First-principles data

Within HSE06 on r2SCAN geometries, the nearest metal to an H on metal at interstitial H (charge -1) in amorphous In-Zn oxide (In:Zn = 1:1) (remark: such values missed their lab check, which had only other elements; a learned potential made the glass; some sites include a lasting rearrangement of the glass; most sites probably have a lower form) is found to have a ¹¹⁵In NMR quadrupolar coupling magnitude abs(C_Q), averaged over 6 In sites of 278 MHz, an unsigned quadrupolar coupling C_Q of the ¹¹⁵In nucleus, lowest value among 6 sites where the species is In of 154 MHz, a ¹¹⁵In nuclear quadrupole coupling constant C_Q (absolute value, maximum over 6 indium sites) of 435 MHz and a 1σ width of the distribution of indium-115 quadrupolar coupling (C_Q) magnitudes over 6 In sites of 113 MHz.